{"compound": "RhPd", "space_group": "P-3m1, No. 164", "method": "r2SCAN", "product of resistivity and electron mean free path in the ab plane [10⁻¹⁶ Ω m²]": 5.120, "ρ × λ parallel to the c axis [10⁻¹⁶ Ω m²]": 6.785}
{"compound": "NbRhIr2", "space_group": "P4/mmm, No. 123", "system": "constrained to the NbRhCo2 lattice", "method": "PBEsol", "product of resistivity and electron mean free path in the ab plane [10⁻¹⁶ Ω m²]": 9.176, "ρ × λ parallel to the c axis [10⁻¹⁶ Ω m²]": 9.856}
{"compound": "TiTa2W3", "space_group": "P4/mmm, No. 123", "method": "PBEsol", "product of resistivity and electron mean free path in the ab plane [10⁻¹⁶ Ω m²]": 5.085, "ρ × λ parallel to the c axis [10⁻¹⁶ Ω m²]": 6.362, "Hill-averaged Poisson ratio": 0.370, "longitudinal acoustic velocity (polycrystalline average) [km s⁻¹]": 4.492, "S-wave velocity of the polycrystalline material [km s⁻¹]": 2.040, "θD from elastic constants [K]": 270.6}
{"compound": "Zr2NbIn", "space_group": "P4/mmm", "method": "PBEsol", "product of resistivity and electron mean free path in the ab plane [10⁻¹⁶ Ω m²]": 8.617, "Hill-averaged Poisson ratio": 0.324, "longitudinal acoustic velocity (polycrystalline average) [km s⁻¹]": 4.730, "S-wave velocity of the polycrystalline material [km s⁻¹]": 2.412, "θD from elastic constants [K]": 293.6}
{"compound": "Hf3NbPd2", "space_group": "P4mm, No. 99", "method": "PBEsol", "product of resistivity and electron mean free path in the ab plane [10⁻¹⁶ Ω m²]": 13.59, "ρ × λ parallel to the c axis [10⁻¹⁶ Ω m²]": 25.01, "Hill-averaged Poisson ratio": 0.351, "longitudinal acoustic velocity (polycrystalline average) [km s⁻¹]": 4.230, "S-wave velocity of the polycrystalline material [km s⁻¹]": 2.026, "θD from elastic constants [K]": 256.8}
{"compound": "MgSc2C", "space_group": "R-3m, No. 166", "system": "constrained to the MgSc2O lattice", "method": "r2SCAN", "product of resistivity and electron mean free path in the ab plane [10⁻¹⁶ Ω m²]": 13.88, "ρ × λ parallel to the c axis [10⁻¹⁶ Ω m²]": 102.8}
{"compound": "Si2CGe", "space_group": "P-4m2, No. 115", "system": "at a pressure of 7.5 GPa", "method": "r2SCAN", "product of resistivity and electron mean free path in the ab plane [10⁻¹⁶ Ω m²]": 34.64, "ρ × λ parallel to the c axis [10⁻¹⁶ Ω m²]": 59.92}
{"compound": "Pd", "space_group": "Fm-3m", "system": "-1.5% biaxial strain in the (111) plane", "method": "rMS-RPBEl", "product of resistivity and electron mean free path in the ab plane [10⁻¹⁶ Ω m²]": 3.874, "ρ × λ parallel to the c axis [10⁻¹⁶ Ω m²]": 5.190, "elastic strain energy [meV per atom]": 5.541, "⟨σ∥⟩ (tension positive) [GPa]": -4.373}
{"compound": "Pd2AgAl", "space_group": "P4/mmm", "method": "r2SCAN", "product of resistivity and electron mean free path in the ab plane [10⁻¹⁶ Ω m²]": 11.88, "ρ × λ parallel to the c axis [10⁻¹⁶ Ω m²]": 9.090}
{"compound": "scandium monoselenide (ScSe)", "space_group": "P-6m2, No. 187", "method": "LDA (VWN)", "product of resistivity and electron mean free path in the ab plane [10⁻¹⁶ Ω m²]": 9.381, "ρ × λ parallel to the c axis [10⁻¹⁶ Ω m²]": 13.39}
{"compound": "TaRu2Al", "space_group": "I-4m2, No. 119", "method": "PBEsol", "product of resistivity and electron mean free path in the ab plane [10⁻¹⁶ Ω m²]": 13.16, "ρ × λ parallel to the c axis [10⁻¹⁶ Ω m²]": 11.29}
{"compound": "ZnZrNi2", "space_group": "P4/mmm, No. 123", "system": "constrained to the MgZrNi2 lattice", "method": "r2SCAN", "product of resistivity and electron mean free path in the ab plane [10⁻¹⁶ Ω m²]": 10.54, "ρ × λ parallel to the c axis [10⁻¹⁶ Ω m²]": 11.13}
{"compound": "Y2Rh3Zn", "space_group": "R-3m, No. 166", "method": "PBEsol", "product of resistivity and electron mean free path in the ab plane [10⁻¹⁶ Ω m²]": 14.45, "ρ × λ parallel to the c axis [10⁻¹⁶ Ω m²]": 11.48, "Hill-averaged Poisson ratio": 0.345, "longitudinal acoustic velocity (polycrystalline average) [km s⁻¹]": 4.891, "S-wave velocity of the polycrystalline material [km s⁻¹]": 2.378, "θD from elastic constants [K]": 308.2}
{"compound": "SrCu2GeSi", "space_group": "I4mm, No. 107", "method": "PBEsol", "product of resistivity and electron mean free path in the ab plane [10⁻¹⁶ Ω m²]": 14.04, "ρ × λ parallel to the c axis [10⁻¹⁶ Ω m²]": 9.965, "Hill-averaged Poisson ratio": 0.252, "longitudinal acoustic velocity (polycrystalline average) [km s⁻¹]": 5.140, "S-wave velocity of the polycrystalline material [km s⁻¹]": 2.961, "θD from elastic constants [K]": 378.0}
{"compound": "ordered Sr0.5Ca0.5", "space_group": "R-3m, No. 166", "method": "r2SCAN", "product of resistivity and electron mean free path in the ab plane [10⁻¹⁶ Ω m²]": 13.54, "ρ × λ parallel to the c axis [10⁻¹⁶ Ω m²]": 14.48}
{"compound": "Ir3Pt", "space_group": "P4/mmm, No. 123", "method": "r2SCAN", "product of resistivity and electron mean free path in the ab plane [10⁻¹⁶ Ω m²]": 4.263, "ρ × λ parallel to the c axis [10⁻¹⁶ Ω m²]": 6.406}